Computed values

HSE gives a chlorine dopant on an oxygen site (next to 1 Se and 1 V) in O₄SeV (P2₁/c) (dopant: Cl, 6.25%) (remark: doubtful) a computed widest DOS gap near the Fermi level EF of 0.986 eV.

In the lab, undoped GeSe2 (amorphous) shows an optical gap of 2.2 eV (optical absorption). HSE06@PBE gives a neutral missing germanium atom in GeSe₂ (I-42d) (24-site supercell) a computed widest DOS gap near the Fermi level EF of 2.083 eV and a computed energy of the lowest unoccupied state relative to the highest occupied state of 2.083 eV.

HSE predicts that neutral indium on the aluminum site in AlInO₃ (P6₃/mmc) (30-site supercell) has a computed widest DOS gap near the Fermi level EF of 3.941 eV and a computed energy of the lowest unoccupied state relative to the highest occupied state of 3.941 eV.

LDA gives a bismuth dopant on a germanium site (site 3 of 3) in Ge₃N₈Si₂Sn (Pm) (1 out of 6) a computed widest DOS gap near the Fermi level EF of 1.173 eV and a computed energy of the lowest unoccupied state relative to the highest occupied state of 0.000 eV.